Calculations on Pd5Eu (P6/mmm, No. 191) (+0.5% biaxial strain in the (0001) plane) with PBEsol+SOC yield a density of electronic states g(E) within roughly 0.2 eV on either side of the Fermi level of 2.166 states/eV per atom, a maximum atom-resolved spin moment of 6.357 μB and a largest magnitude of the atomic orbital moment μ_L of 0.801 μB.

With r2SCAN+rVV10, we obtain for AgIrHf (Cmcm, No. 63) a density of electronic states g(E) within roughly 0.2 eV on either side of the Fermi level of 0.386 states/eV per atom.

With TPSS, we obtain for Co5Cu (P2/m) (-3% biaxial strain in the (010) plane) a density of electronic states g(E) within roughly 0.2 eV on either side of the Fermi level of 0.951 states/eV per atom, a spin polarization around the Fermi energy of -67.14 % and a maximum atom-resolved spin moment of 1.593 μB.

Calculations on Sc4TiAsTe2 (P2/m) with HSE06 hybrid DFT (remark: not the ground state) yield a density of electronic states g(E) within roughly 0.2 eV on either side of the Fermi level of 0.346 states/eV per atom, a spin polarization around the Fermi energy of -12.74 %, a G_H of 27.06 GPa, a polycrystalline Young's modulus (Hill) of 70.47 GPa, a maximum atom-resolved spin moment of 1.877 μB and an isotropic Poisson ratio (VRH) of 0.302.

Calculations on ZrVS3Se (Pm) (-1.5% uniaxial strain along [010]) with vdW-DF yield a density of electronic states g(E) within roughly 0.2 eV on either side of the Fermi level of 0.480 states/eV per atom, a spin polarization around the Fermi energy of 86.63 % and a maximum atom-resolved spin moment of 1.153 μB.

With mBEEF, we obtain for PtRuCa2O6 (C2/m, No. 12) a density of electronic states g(E) within roughly 0.2 eV on either side of the Fermi level of 0.092 states/eV per atom, a spin polarization around the Fermi energy of -86.13 % and a maximum atom-resolved spin moment of 1.504 μB.

Calculations on alpha-Hf with DFT (PBEsol) yield a density of electronic states g(E) within roughly 0.2 eV on either side of the Fermi level of 0.821 states/eV per atom.

Calculations on PtCoAl (C2/m) with r2SCAN meta-GGA yield a density of electronic states g(E) within roughly 0.2 eV on either side of the Fermi level of 0.514 states/eV per atom, a spin polarization around the Fermi energy of -39.38 % and a maximum atom-resolved spin moment of 1.767 μB.

With DFT (PBEsol), we obtain for CuAuPtSc (Pmmm, No. 47) (+0.75% biaxial strain in the (001) plane) a density of electronic states g(E) within roughly 0.2 eV on either side of the Fermi level of 0.610 states/eV per atom, an average Fermi velocity of 4.038 10⁵ m/s, a strain energy E_s of 0.395 meV/atom and a mean in-plane stress (negative in compression) of 1.115 GPa.

Calculations on cubic ZrCuF6 (Fm-3m) with r2SCAN meta-GGA (remark: doubtful: the average over energy may be far from the value at the Fermi level itself, and can even change the other way) yield a density of electronic states g(E) within roughly 0.2 eV on either side of the Fermi level of 0.531 states/eV per atom.

Calculations on MnCrMo2 (Fm-3m, No. 225) with r2SCAN meta-GGA yield a density of electronic states g(E) within roughly 0.2 eV on either side of the Fermi level of 0.920 states/eV per atom, an average Fermi velocity of 3.397 10⁵ m/s, a polycrystalline Young's modulus (Hill) of 293.1 GPa, a C11 of 449.8 GPa, a C12 of 189.7 GPa and a C44 of 99.49 GPa.

Calculations on MoTaSi3C5 (R3m, No. 160) with vdW-DF2 yield a density of electronic states g(E) within roughly 0.2 eV on either side of the Fermi level of 0.394 states/eV per atom.

With WC, we obtain for In6Sr2Ge (P-3m1, No. 164) a density of electronic states g(E) within roughly 0.2 eV on either side of the Fermi level of 0.495 states/eV per atom.

Calculations on TaRu5Si4 (P4/mmm) with r2SCAN meta-GGA yield a density of electronic states g(E) within roughly 0.2 eV on either side of the Fermi level of 0.345 states/eV per atom.

Calculations on NbSnS3Se (P3m1) (on the lattice of NbPtS3Se) with r2SCAN+rVV10 yield a density of electronic states g(E) within roughly 0.2 eV on either side of the Fermi level of 0.343 states/eV per atom.

Calculations on Ni4ZrHf (F-43m, No. 216) with HSE06 hybrid DFT yield a density of electronic states g(E) within roughly 0.2 eV on either side of the Fermi level of 0.450 states/eV per atom.